Calculated properties

DFT-PBEsol run on orthorhombic Mg3TeS2 in Cmc21, No. 36 finished: average electron effective mass = 0.21 mₑ
hybrid DFT (HSE06) run on rhombohedral manganese platinum oxide MnPtO3 in R-3, No. 148 finished: average electron effective mass = 2.02 mₑ
DFT-PBEsol run on rhombohedral B7NSb6 in R3, No. 146 finished: average electron effective mass = 0.32 mₑ
LAK run on orthorhombic Sn3Si2Ge in Imm2, No. 44 finished: average electron effective mass = 0.14 mₑ
MGGAC run on rhombohedral calcium aluminum tin oxide CaAl2SnO6 in R3, No. 146 finished: average electron effective mass = 0.42 mₑ
DFT (LDA) run on Al3AsSb2 in P63mc (remark: doubtful: the gap is so narrow that the bands may be inverted) finished: average electron effective mass = 0.09 mₑ
SOGGA11 run on monoclinic ordered Cs1.5K0.5AgP in Pm, No. 6 finished: average electron effective mass = 0.46 mₑ
r²SCAN+rVV10 run on monoclinic ordered GaAlTe1.5Se1.5 in Cm, No. 8 (remark: doubtful) finished: average electron effective mass = 0.36 mₑ